Relaxed structures from a DFT study of N on Si's site at the intrinsic stacking fault on (111) in Si (Fd-3m)

They can include metastable forms and reference structures, such as a clean host or a free molecule. Learned potentials proposed many of the starting structures, and made any amorphous part.

A guest at one site (NSi191, net moment 1 μB), relaxed in r2SCAN:
192
Lattice="11.5496 -6.6682 0 0 13.3363 0 0 0 25.1894" pbc="T T T"
Si 9.649 -3.341 0.022
Si 0.01 0.006 -0.001
Si 1.931 10.027 0.022
Si 5.79 -3.328 2.345
Si 7.713 0.003 2.343
Si 9.639 3.343 2.339
Si 0.012 6.678 2.345
Si 3.859 6.678 2.343
Si 7.715 6.676 2.339
Si 9.67 -3.347 2.397
Si 0.019 0.011 2.366
Si 3.855 0.009 2.359
Si 1.935 3.334 2.359
Si 5.782 3.338 2.36
Si 1.937 10.048 2.397
Si 7.716 -4.441 3.135
Si 5.785 -1.105 3.129
Si 9.64 -1.107 3.132
Si 3.853 2.225 3.15
Si 7.719 2.229 3.124
Si 1.936 5.562 3.129
Si 5.789 5.57 3.124
Si 9.639 5.565 3.131
Si 0.012 8.903 3.135
Si 3.861 8.902 3.132
Si 1.935 -1.052 3.225
Si 0.057 2.202 3.225
Si 7.721 -4.437 5.49
Si 5.782 -1.099 5.485
Si 9.635 -1.104 5.486
Si 3.87 2.234 5.514
Si 7.733 2.234 5.478
Si 1.939 5.557 5.485
Si 5.801 5.58 5.478
Si 9.642 5.567 5.487
Si 0.018 8.905 5.49
Si 3.862 8.896 5.486
Si 1.945 -1.016 5.629
Si 0.092 2.193 5.629
Si 9.645 -5.553 6.285
Si 3.855 -2.218 6.269
Si 7.706 -2.213 6.264
Si 5.81 1.131 6.252
Si 9.645 1.115 6.274
Si 0.006 4.448 6.269
Si 3.884 4.466 6.252
Si 7.718 4.456 6.264
Si 1.936 7.78 6.263
Si 5.788 7.796 6.274
Si 0.013 11.129 6.285
Si 2.062 1.191 6.633
N 2.379 1.374 8.441
Si 7.681 -2.237 8.615
Si 3.758 -2.088 8.607
Si 9.619 1.04 8.627
Si 5.753 1.127 8.598
Si 0.07 4.298 8.607
Si 3.852 4.419 8.598
Si 11.514 4.406 8.631
Si 7.709 4.451 8.617
Si 1.904 7.77 8.615
Si 5.71 7.81 8.627
Si 9.573 7.769 8.631
Si 3.634 0.265 9.216
Si 2.047 3.015 9.216
Si 9.616 -3.352 9.402
Si 5.703 -3.264 9.403
Si 7.658 -0.025 9.406
Si 5.791 3.343 9.387
Si 9.608 3.281 9.417
Si 0.025 6.571 9.403
Si 3.807 6.645 9.406
Si 7.645 6.68 9.417
Si 1.905 10.003 9.402
Si 11.368 6.563 9.486
Si 3.759 0.047 11.647
Si 1.92 3.232 11.647
Si 9.603 -3.346 11.773
Si 7.659 -0.015 11.774
Si 11.533 -0.027 11.771
Si 5.768 3.33 11.759
Si 9.604 3.311 11.786
Si 3.816 6.641 11.774
Si 11.497 6.638 11.811
Si 7.669 6.662 11.786
Si 1.904 9.989 11.773
Si 5.743 10.001 11.771
Si 3.819 -2.186 12.509
Si 5.713 1.1 12.52
Si 0.016 4.4 12.509
Si 3.809 4.398 12.52
Si 7.675 -2.236 12.567
Si 1.876 1.083 12.588
Si 9.596 1.083 12.566
Si 7.684 4.436 12.574
Si 11.526 4.415 12.586
Si 1.902 7.765 12.567
Si 5.736 7.769 12.566
Si 9.586 7.775 12.586
Si 3.829 -2.209 14.904
Si 7.684 -2.234 14.941
Si 5.743 1.099 14.91
Si 9.606 1.093 14.942
Si 0.001 4.421 14.904
Si 3.823 4.424 14.91
Si 7.681 4.435 14.947
Si 1.907 7.772 14.941
Si 5.75 7.772 14.942
Si 1.903 1.099 14.959
Si 11.53 4.428 14.957
Si 9.6 7.772 14.957
Si 9.618 -3.337 15.726
Si 3.833 -0.007 15.737
Si 7.671 -0.008 15.721
Si 11.535 -0.023 15.719
Si 1.911 3.323 15.737
Si 5.75 3.32 15.716
Si 9.604 3.317 15.739
Si 3.828 6.648 15.721
Si 7.675 6.659 15.739
Si 11.526 6.655 15.742
Si 1.919 9.998 15.726
Si 5.748 10.002 15.719
Si 9.619 -3.335 18.086
Si 3.842 -0.007 18.096
Si 7.683 -0.005 18.085
Si 11.54 -0.012 18.083
Si 1.915 3.331 18.096
Si 5.76 3.326 18.08
Si 9.612 3.326 18.097
Si 3.837 6.656 18.085
Si 7.686 6.662 18.097
Si 11.537 6.661 18.099
Si 1.921 9.998 18.086
Si 5.759 10 18.083
Si 11.54 -4.45 18.881
Si 5.766 -1.119 18.887
Si 9.612 -1.114 18.876
Si 3.84 2.217 18.881
Si 7.685 2.216 18.878
Si 11.544 2.215 18.871
Si 5.762 5.547 18.878
Si 9.613 5.55 18.886
Si 1.914 5.553 18.887
Si 3.841 8.882 18.876
Si 7.69 8.89 18.871
Si 1.916 12.219 18.881
Si 7.699 -4.445 21.236
Si 11.547 -4.445 21.241
Si 9.621 -1.112 21.238
Si 3.847 2.221 21.242
Si 7.693 2.22 21.24
Si 5.769 5.552 21.24
Si 9.621 5.555 21.247
Si -0.001 8.89 21.236
Si 3.847 8.889 21.238
Si 1.924 12.223 21.241
Si 5.776 -1.116 21.251
Si 1.921 5.561 21.251
Si 9.624 -5.556 22.031
Si 7.705 -2.228 22.04
Si 11.546 -2.223 22.032
Si 1.923 1.11 22.029
Si 5.771 1.109 22.034
Si 9.623 1.112 22.024
Si 3.846 4.443 22.034
Si 7.694 4.442 22.03
Si 1.923 7.787 22.04
Si 5.774 7.778 22.024
Si 0.001 11.113 22.031
Si 3.848 11.111 22.032
Si 9.635 -5.553 24.394
Si 3.855 -2.219 24.394
Si 7.718 -2.229 24.406
Si 1.929 1.114 24.389
Si 5.776 1.112 24.396
Si 9.63 1.115 24.385
Si 0.006 4.448 24.394
Si 3.851 4.447 24.396
Si 7.701 4.446 24.391
Si 1.929 7.799 24.406
Si 5.781 7.782 24.385
Si 0.008 11.121 24.394
Si 5.783 -3.332 25.177
Si 3.85 0.002 25.185
Si 7.707 0.001 25.175
Si 1.927 3.333 25.185
Si 5.776 3.335 25.186
Si 9.632 3.339 25.172
Si 0.006 6.674 25.177
Si 3.855 6.674 25.175
Si 7.707 6.672 25.172

A guest at one site (NSi191, net moment 0.9 μB), relaxed in r2SCAN:
192
Lattice="11.5496 -6.6682 0 0 13.3363 0 0 0 25.1894" pbc="T T T"
Si 9.636 -3.34 0.014
Si 5.76 3.328 0.014
Si 1.923 10.019 0.014
Si 5.776 -3.333 2.346
Si 7.699 -0.001 2.346
Si 9.62 3.335 2.346
Si -0.001 6.672 2.346
Si 3.847 6.672 2.346
Si 7.696 6.667 2.346
Si 9.646 -3.346 2.385
Si 0.003 0.004 2.357
Si 3.843 0.004 2.358
Si 1.923 3.329 2.358
Si 5.75 3.322 2.385
Si 1.923 10.03 2.385
Si 5.772 -1.109 3.13
Si 9.626 -1.11 3.136
Si 7.696 2.221 3.136
Si 11.546 2.227 3.136
Si 1.923 5.556 3.13
Si 5.77 5.558 3.136
Si 9.624 5.559 3.13
Si 3.85 8.895 3.136
Si 7.7 8.889 3.136
Si 1.923 -1.071 3.194
Si 0.032 2.204 3.194
Si 3.814 2.204 3.194
Si 7.696 -4.443 5.491
Si 5.765 -1.105 5.486
Si 9.621 -1.109 5.492
Si 7.7 2.225 5.492
Si 11.548 2.221 5.491
Si 1.923 5.548 5.486
Si 5.775 5.559 5.491
Si 9.631 5.563 5.486
Si 3.848 8.889 5.492
Si 1.923 -1.054 5.583
Si 0.047 2.196 5.583
Si 3.8 2.196 5.583
Si 9.625 -5.55 6.273
Si 7.691 -2.217 6.265
Si 11.544 -2.227 6.273
Si 5.771 1.118 6.273
Si 9.623 1.113 6.279
Si 3.852 4.442 6.273
Si 7.706 4.451 6.265
Si 1.923 7.772 6.265
Si 5.773 7.781 6.279
Si 0.005 11.114 6.273
Si 3.842 11.114 6.273
Si 1.924 1.112 6.606
Si 9.725 -5.548 8.618
Si 7.683 -2.213 8.616
Si 3.791 -2.138 8.618
N 1.924 1.112 8.616
Si 5.672 1.12 8.618
Si 9.623 1.112 8.632
Si 0.043 4.355 8.618
Si 3.804 4.355 8.618
Si 7.713 4.455 8.616
Si 1.923 7.763 8.616
Si 5.773 7.781 8.632
Si 0.055 11.199 8.618
Si 0.263 0.154 9.3
Si 3.584 0.154 9.3
Si 1.924 3.03 9.3
Si 5.733 -3.289 9.405
Si 9.615 -3.328 9.394
Si 7.64 0.014 9.405
Si 5.781 3.34 9.394
Si 9.664 3.379 9.405
Si 0.016 6.612 9.405
Si 3.831 6.612 9.405
Si 7.757 6.683 9.405
Si 1.923 9.994 9.394
Si 0.054 0.033 11.696
Si 3.793 0.033 11.697
Si 1.923 3.271 11.696
Si 5.763 -3.323 11.773
Si 9.616 -3.329 11.766
Si 7.684 0.005 11.773
Si 5.78 3.339 11.766
Si 9.633 3.346 11.773
Si 0.002 6.656 11.773
Si 3.844 6.656 11.773
Si 7.712 6.673 11.773
Si 1.923 9.996 11.766
Si 9.653 -5.558 12.531
Si 3.835 -2.194 12.531
Si 5.743 1.111 12.531
Si 0.015 4.422 12.531
Si 3.831 4.422 12.531
Si 0.012 11.142 12.531
Si 7.693 -2.218 12.565
Si 1.923 1.113 12.621
Si 9.623 1.113 12.556
Si 7.703 4.45 12.565
Si 1.923 7.775 12.565
Si 5.773 7.781 12.556
Si 9.636 -5.559 14.918
Si 3.845 -2.208 14.918
Si 7.7 -2.222 14.939
Si 5.76 1.109 14.918
Si 9.623 1.113 14.934
Si 0.008 4.437 14.918
Si 3.838 4.437 14.918
Si 7.696 4.446 14.939
Si 1.923 7.783 14.939
Si 5.773 7.781 14.934
Si 0.001 11.128 14.918
Si 1.923 1.113 14.983
Si 5.768 -3.329 15.721
Si 9.629 -3.337 15.718
Si 3.852 -0.001 15.744
Si 7.692 0.004 15.721
Si 11.548 -0.005 15.721
Si 1.923 3.34 15.744
Si 5.766 3.332 15.718
Si 9.628 3.339 15.721
Si 3.847 6.663 15.721
Si 7.704 6.672 15.721
Si 11.544 6.667 15.744
Si 1.923 10.011 15.718
Si 5.77 -3.331 18.084
Si 9.625 -3.334 18.081
Si 3.852 -0.001 18.101
Si 7.695 0.003 18.084
Si 11.548 -0.002 18.084
Si 1.923 3.34 18.101
Si 5.771 3.334 18.081
Si 9.626 3.337 18.084
Si 3.848 6.666 18.084
Si 7.701 6.671 18.084
Si 11.544 6.667 18.101
Si 1.923 10.006 18.081
Si 7.698 -4.442 18.872
Si 11.546 -4.443 18.881
Si 1.923 -1.111 18.881
Si 5.777 -1.112 18.887
Si 9.621 -1.111 18.872
Si 3.849 2.225 18.881
Si 7.698 2.226 18.872
Si 1.923 5.563 18.887
Si 5.774 5.557 18.872
Si 9.619 5.556 18.887
Si 0 8.892 18.872
Si 3.846 8.892 18.872
Si 7.699 -4.444 21.236
Si 11.547 -4.443 21.241
Si 1.923 -1.111 21.241
Si 5.777 -1.112 21.249
Si 9.623 -1.111 21.236
Si 3.849 2.225 21.241
Si 7.696 2.225 21.236
Si 11.548 2.225 21.236
Si 1.923 5.564 21.249
Si 5.772 5.557 21.236
Si 9.618 5.556 21.249
Si 3.847 8.893 21.236
Si 9.622 -5.555 22.032
Si 3.848 -2.222 22.032
Si 7.704 -2.225 22.037
Si 11.547 -2.221 22.032
Si 1.923 1.113 22.028
Si 5.773 1.113 22.032
Si 9.623 1.113 22.023
Si 3.848 4.447 22.032
Si 7.691 4.443 22.037
Si 11.548 4.447 22.032
Si 1.923 7.789 22.037
Si 5.773 7.781 22.023
Si 9.624 -5.556 24.395
Si 3.847 -2.22 24.395
Si 7.708 -2.227 24.402
Si 1.923 1.113 24.388
Si 5.771 1.112 24.395
Si 9.623 1.113 24.385
Si -0.001 4.446 24.395
Si 3.847 4.446 24.395
Si 7.687 4.441 24.402
Si 11.548 4.449 24.395
Si 1.923 7.793 24.402
Si 5.773 7.781 24.385
Si 5.775 -3.333 25.177
Si 0.001 0.003 25.184
Si 3.845 0.003 25.184
Si 7.699 0 25.177
Si 11.548 0.003 25.177
Si 1.923 3.332 25.184
Si 9.621 3.335 25.177
Si 3.848 6.672 25.177
Si 7.696 6.668 25.177

A guest at one site (NSi191, net moment 1 μB), relaxed in r2SCAN:
192
Lattice="11.5496 -6.6682 0 0 13.3363 0 0 0 25.1894" pbc="T T T"
Si 9.635 -3.339 -0.002
Si 5.765 3.329 -0.002
Si 1.925 10.014 -0.002
Si 3.852 -0.001 2.307
Si 1.925 3.337 2.307
Si 11.548 6.668 2.307
Si 5.782 -3.334 2.353
Si 9.639 -3.342 2.362
Si 7.704 -0.005 2.353
Si 5.76 3.326 2.362
Si 9.618 3.334 2.353
Si 0.003 6.675 2.353
Si 3.847 6.675 2.353
Si 7.696 6.663 2.353
Si 1.925 10.019 2.362
Si 7.711 -4.45 3.138
Si 1.925 -1.076 3.119
Si 5.771 -1.108 3.127
Si 9.635 -1.118 3.138
Si 0.03 2.206 3.119
Si 3.82 2.206 3.119
Si 7.688 2.218 3.138
Si 5.765 5.55 3.138
Si 1.925 5.552 3.127
Si 9.629 5.56 3.127
Si 0.001 8.904 3.138
Si 3.849 8.904 3.138
Si 7.784 -4.47 5.493
Si 9.689 -1.171 5.493
Si 5.788 -1.118 5.486
Si 1.925 -0.723 5.457
Si 0.336 2.029 5.457
Si 3.514 2.029 5.457
Si 7.616 2.198 5.493
Si 5.711 5.497 5.493
Si 9.612 5.55 5.486
Si 1.925 5.572 5.486
Si 0.02 8.976 5.493
Si 3.83 8.977 5.493
N 1.925 1.112 5.698
Si 9.783 -5.576 6.263
Si 7.722 -2.235 6.268
Si 3.788 -2.076 6.263
Si 5.617 1.092 6.263
Si 9.625 1.112 6.262
Si 0.096 4.319 6.263
Si 3.754 4.319 6.263
Si 7.678 4.433 6.268
Si 1.925 7.806 6.268
Si 5.775 7.78 6.262
Si 0.062 11.26 6.263
Si 9.646 -5.561 8.62
Si 3.843 -2.201 8.62
Si 7.706 -2.226 8.622
Si 5.753 1.108 8.62
Si 9.625 1.112 8.616
Si 0.015 4.429 8.62
Si 3.836 4.429 8.62
Si 7.694 4.443 8.622
Si 1.925 7.787 8.622
Si 5.775 7.78 8.616
Si 0.007 11.135 8.62
Si 1.925 1.112 8.765
Si 5.769 -3.329 9.398
Si 9.632 -3.338 9.412
Si 7.693 0.003 9.398
Si 5.767 3.33 9.412
Si 9.63 3.339 9.398
Si 0.001 6.662 9.398
Si 3.849 6.662 9.398
Si 7.706 6.671 9.398
Si 1.925 10.011 9.412
Si 3.854 -0.002 9.452
Si 1.925 3.339 9.452
Si 11.546 6.666 9.452
Si 5.772 -3.332 11.778
Si 9.627 -3.335 11.788
Si 3.852 -0.001 11.821
Si 7.697 0.002 11.778
Si 1.925 3.337 11.821
Si 5.773 3.333 11.788
Si 9.627 3.336 11.778
Si 0 6.666 11.778
Si 3.85 6.666 11.778
Si 7.702 6.67 11.778
Si 11.548 6.667 11.821
Si 1.925 10.005 11.788
Si 9.619 -5.555 12.59
Si 7.699 -2.222 12.573
Si 11.545 -2.219 12.59
Si 1.925 1.112 12.604
Si 5.78 1.114 12.59
Si 9.625 1.112 12.571
Si 3.854 4.45 12.59
Si 7.701 4.446 12.573
Si 1.925 7.779 12.573
Si 5.775 7.78 12.571
Si -0.001 11.108 12.59
Si 3.851 11.108 12.59
Si 9.625 1.112 14.949
Si 5.775 7.78 14.949
Si 9.622 -5.555 14.963
Si 7.698 -2.221 14.95
Si 11.547 -2.221 14.963
Si 1.925 1.112 14.973
Si 5.778 1.113 14.963
Si 3.853 4.447 14.963
Si 7.702 4.447 14.95
Si 1.925 7.778 14.95
Si 0 11.111 14.963
Si 3.85 11.111 14.963
Si 5.777 -3.335 15.745
Si 9.621 -3.332 15.748
Si 7.702 0 15.745
Si 5.779 3.337 15.748
Si 9.623 3.333 15.745
Si -0.001 6.671 15.745
Si 3.851 6.671 15.745
Si 7.698 6.668 15.745
Si 1.925 9.998 15.748
Si 3.853 -0.001 15.753
Si 1.925 3.338 15.753
Si 11.547 6.667 15.753
Si 5.776 -3.334 18.102
Si 9.622 -3.332 18.104
Si 3.852 -0.001 18.108
Si 7.701 0 18.102
Si 1.925 3.337 18.108
Si 5.777 3.336 18.104
Si 9.624 3.334 18.102
Si 0 6.669 18.102
Si 3.85 6.669 18.102
Si 7.699 6.668 18.102
Si 11.547 6.667 18.108
Si 1.925 10 18.104
Si 7.699 -4.445 18.888
Si 11.548 -4.444 18.888
Si 5.778 -1.113 18.891
Si 9.624 -1.11 18.888
Si 3.852 2.224 18.888
Si 7.701 2.223 18.888
Si 1.925 5.561 18.891
Si 5.775 5.558 18.888
Si 9.622 5.556 18.891
Si -0.001 8.89 18.888
Si 3.851 8.89 18.888
Si 1.925 12.223 18.888
Si 7.698 -4.444 21.245
Si 11.547 -4.443 21.245
Si 5.778 -1.113 21.25
Si 9.623 -1.109 21.245
Si 3.853 2.225 21.245
Si 7.702 2.224 21.245
Si 1.925 5.561 21.25
Si 5.777 5.559 21.245
Si 9.621 5.555 21.25
Si 0 8.889 21.245
Si 3.851 8.889 21.245
Si 1.925 12.222 21.245
Si 9.621 -5.556 22.03
Si 7.703 -2.224 22.039
Si 11.547 -2.219 22.03
Si 1.925 1.112 22.023
Si 5.779 1.112 22.03
Si 9.625 1.112 22.035
Si 3.853 4.449 22.03
Si 7.697 4.444 22.039
Si 11.548 4.442 22.03
Si 1.925 7.784 22.039
Si 5.775 7.78 22.035
Si 3.852 11.11 22.03
Si 7.707 -2.226 24.4
Si 11.547 -2.216 24.386
Si 1.925 1.112 24.376
Si 5.782 1.111 24.386
Si 9.625 1.112 24.393
Si 7.693 4.442 24.4
Si 11.546 4.44 24.386
Si 3.853 4.452 24.386
Si 1.925 7.788 24.4
Si 5.775 7.78 24.393
Si 9.618 7.78 24.386
Si 3.854 11.108 24.386
Si 3.855 -0.002 25.149
Si 1.925 3.34 25.149
Si 11.545 6.666 25.149
Si 5.78 -3.335 25.182
Si 7.704 -0.003 25.182
Si 9.62 3.333 25.182
Si 0.001 6.674 25.182
Si 3.849 6.674 25.182
Si 7.696 6.665 25.182

A guest at one site (NSi191, net moment 1 μB), relaxed in r2SCAN:
192
Lattice="11.5496 -6.6682 0 0 13.3363 0 0 0 25.1894" pbc="T T T"
Si 9.677 -3.34 0.039
Si 1.946 10.051 0.039
Si 5.802 -3.319 2.345
Si 0.017 0.01 2.338
Si 7.727 0 2.347
Si 9.652 3.347 2.336
Si 5.824 3.363 2.324
Si 0.026 6.685 2.345
Si 3.863 6.692 2.347
Si 7.724 6.686 2.336
Si 9.709 -3.355 2.425
Si 3.863 0.023 2.356
Si 1.951 3.334 2.356
Si 1.949 10.086 2.425
Si 7.733 -4.431 3.133
Si 5.79 -1.096 3.128
Si 9.66 -1.111 3.139
Si 7.733 2.229 3.119
Si 3.902 2.253 3.095
Si 1.945 5.563 3.128
Si 5.796 5.583 3.119
Si 9.641 5.567 3.13
Si 0.029 8.914 3.133
Si 3.867 8.922 3.139
Si 1.928 -0.994 3.259
Si 0.103 2.167 3.259
Si 4.015 2.318 5.413
Si 7.734 -4.427 5.484
Si 9.695 -1.177 5.489
Si 5.779 -1.096 5.483
Si 7.753 2.212 5.472
Si 9.611 5.549 5.489
Si 1.94 5.553 5.483
Si 5.792 5.608 5.472
Si 0.033 8.912 5.484
Si 3.828 8.985 5.489
Si 1.801 -0.792 5.675
Si 0.214 1.956 5.675
Si 7.715 -2.212 6.262
Si 3.777 -2.078 6.278
Si 5.824 1.121 6.25
Si 9.682 1.081 6.265
Si 0.088 4.311 6.278
Si 7.694 4.442 6.261
Si 3.883 4.483 6.25
Si 11.544 4.472 6.282
Si 1.942 7.788 6.262
Si 5.777 7.845 6.265
Si 9.645 7.762 6.282
N 1.461 0.844 6.46
Si 1.783 1.03 8.266
Si 7.692 -2.235 8.614
Si 11.542 -2.226 8.615
Si 5.754 1.106 8.595
Si 9.608 1.094 8.617
Si 3.834 4.431 8.595
Si 7.683 4.436 8.615
Si 11.512 4.424 8.628
Si 1.91 7.78 8.614
Si 5.751 7.774 8.617
Si 9.587 7.758 8.628
Si 3.842 11.109 8.615
Si 3.759 0.027 9.261
Si 1.903 3.242 9.261
Si 9.616 -3.348 9.399
Si 7.675 -0.014 9.399
Si 11.538 -0.005 9.404
Si 5.758 3.324 9.392
Si 9.596 3.311 9.412
Si 3.825 6.654 9.399
Si 7.665 6.655 9.412
Si 11.522 6.653 9.379
Si 1.908 10.002 9.399
Si 5.765 9.996 9.404
Si 3.797 0.016 11.681
Si 1.912 3.281 11.681
Si 9.611 -3.34 11.771
Si 7.681 -0.007 11.771
Si 11.539 -0.011 11.775
Si 5.765 3.329 11.765
Si 9.61 3.323 11.783
Si 3.834 6.656 11.771
Si 7.682 6.661 11.783
Si 11.543 6.665 11.758
Si 1.912 9.994 11.771
Si 5.76 9.999 11.775
Si 3.833 -2.203 12.532
Si 5.738 1.099 12.529
Si 0.008 4.422 12.532
Si 3.82 4.42 12.529
Si 7.687 -2.228 12.567
Si 1.908 1.102 12.561
Si 9.61 1.099 12.571
Si 7.686 4.438 12.573
Si 11.538 4.442 12.56
Si 1.914 7.772 12.567
Si 5.756 7.773 12.571
Si 9.615 7.772 12.56
Si 3.844 -2.212 14.918
Si 7.697 -2.226 14.941
Si 1.922 1.11 14.938
Si 5.76 1.104 14.916
Si 9.619 1.106 14.945
Si 0.006 4.436 14.918
Si 3.836 4.437 14.916
Si 7.692 4.441 14.946
Si 11.543 4.445 14.938
Si 1.92 7.779 14.941
Si 5.767 7.778 14.945
Si 9.621 7.775 14.938
Si 9.627 -3.336 15.722
Si 3.846 0 15.733
Si 7.688 -0.001 15.726
Si 11.548 -0.009 15.726
Si 1.922 3.332 15.733
Si 5.763 3.327 15.717
Si 9.621 3.331 15.734
Si 3.843 6.659 15.726
Si 7.695 6.667 15.734
Si 11.548 6.667 15.73
Si 1.925 10.006 15.722
Si 5.766 10.006 15.726
Si 5.775 -3.329 18.087
Si 9.631 -3.331 18.083
Si 0.006 0.004 18.089
Si 3.856 0.002 18.095
Si 7.699 0.002 18.087
Si 1.929 3.339 18.095
Si 5.774 3.334 18.08
Si 9.629 3.336 18.092
Si 0.004 6.666 18.087
Si 3.851 6.667 18.087
Si 7.704 6.671 18.092
Si 1.931 10.007 18.083
Si 7.704 -4.439 18.873
Si 1.931 -1.109 18.878
Si 5.782 -1.111 18.889
Si 9.627 -1.109 18.875
Si 0.005 2.227 18.878
Si 3.855 2.226 18.881
Si 7.701 2.225 18.875
Si 1.929 5.563 18.889
Si 5.778 5.557 18.875
Si 9.632 5.562 18.877
Si 0.007 8.892 18.873
Si 3.853 8.892 18.875
Si 7.712 -4.437 21.236
Si 1.939 -1.105 21.238
Si 9.636 -1.106 21.238
Si 0.013 2.232 21.238
Si 3.862 2.23 21.242
Si 7.709 2.229 21.236
Si 5.784 5.562 21.236
Si 9.642 5.567 21.237
Si 0.013 8.898 21.236
Si 3.86 8.899 21.238
Si 5.793 -1.109 21.254
Si 1.936 5.572 21.254
Si 9.638 -5.545 22.027
Si 3.862 -2.216 22.033
Si 7.724 -2.222 22.047
Si 1.937 1.119 22.025
Si 5.787 1.117 22.034
Si 9.637 1.118 22.023
Si 0.012 4.453 22.033
Si 3.86 4.454 22.034
Si 7.716 4.455 22.017
Si 1.937 7.801 22.047
Si 5.787 7.787 22.023
Si 0.017 11.12 22.027
Si 9.647 -5.543 24.388
Si 3.87 -2.208 24.395
Si 7.742 -2.227 24.417
Si 1.943 1.122 24.385
Si 5.794 1.12 24.395
Si 9.643 1.121 24.384
Si 0.023 4.456 24.395
Si 3.867 4.458 24.395
Si 7.727 4.461 24.373
Si 1.942 7.818 24.417
Si 5.792 7.791 24.384
Si 0.023 11.126 24.388
Si 5.798 -3.324 25.177
Si 0.019 0.011 25.17
Si 3.863 0.012 25.183
Si 7.723 0.005 25.179
Si 1.942 3.34 25.183
Si 9.647 3.346 25.167
Si 5.806 3.352 25.16
Si 0.02 6.683 25.177
Si 3.865 6.686 25.179
Si 7.721 6.682 25.167
